DFT results

Calculations on Nb3Ta4 [R-3m, #166] with r2SCAN+D4 yield a shear modulus G of 54 GPa and a Young's modulus of 147 GPa.
With DFT (r2SCAN), we obtain for Al2Sr3O6 [I4/mmm, #139] a shear modulus G of 76 GPa and a Young's modulus of 191 GPa.
Calculations on Ta2CrO6 [P21/c, #14] with r2SCAN+U yield a shear modulus G of 82 GPa and a Young's modulus of 212 GPa.
With r2SCAN+rVV10, we obtain for Ga4SrO7 [C2/c, #15] a shear modulus G of 36 GPa and a Young's modulus of 98 GPa.
Calculations on Ta3Si2 [P4/mbm, #127] with DFT (r2SCAN) yield a shear modulus G of 130 GPa and a Young's modulus of 327 GPa.
With DFT (r2SCAN), we obtain for MgCdSi2As4 [I-4] a shear modulus G of 34 GPa and a Young's modulus of 86 GPa.
Calculations on ZnNi2La2 [Immm, #71] with r2SCAN+rVV10 yield a shear modulus G of 21 GPa and a Young's modulus of 58 GPa.
Calculations on C-type GaP3O9 with DFT (r2SCAN) yield a shear modulus G of 55 GPa and a Young's modulus of 130 GPa.
Calculations on γ-V2Cu2O7 with r2SCAN+U yield a shear modulus G of 40 GPa and a Young's modulus of 103 GPa.
With DFT (r2SCAN), we obtain for Nb5B6 [Cmmm, #65] a shear modulus G of 214 GPa and a Young's modulus of 511 GPa.
With DFT (r2SCAN), we obtain for Sn2Mg4Ba [P42/mnm, #136] a shear modulus G of 24 GPa and a Young's modulus of 60 GPa.
With DFT (r2SCAN), we obtain for Li2SrAl2Sn2 [R-3m] a shear modulus G of 30 GPa and a Young's modulus of 74 GPa.
Calculations on Al2Pd5Y [I4/mmm, #139] with DFT (r2SCAN) yield a shear modulus G of 64 GPa and a Young's modulus of 167 GPa.
With DFT (r2SCAN), we obtain for rock salt ZrAs a shear modulus G of 68 GPa and a Young's modulus of 173 GPa.
Calculations on CaAu4Ge2 [C2/m] with DFT (r2SCAN) yield a shear modulus G of 25 GPa and a Young's modulus of 69 GPa.
Calculations on Th5BS4 [I4/m, #87] with DFT (r2SCAN) yield a shear modulus G of 51 GPa and a Young's modulus of 134 GPa.